DFT results

Within r2SCAN+rVV10, the reaction O-H* + Ti(OEt)4 → O-Ti(OEt)3* + EtOH (first ligand exchange) on α-cristobalite SiO₂(101) surface with 4.9 single silanol groups/nm² (computational cell spanning 1.63 nm^2) is found to have a TS bond length of the new H-O bond of 1.31 Å, a TS bond length of the new Ti-O bond of 2.25 Å, a TS bond length of the scissile O-H bond of 1.13 Å, a TS bond length of the scissile Ti-O bond of 2.12 Å and a lower bound on the imaginary frequency of the transition state of 272 cm^-1.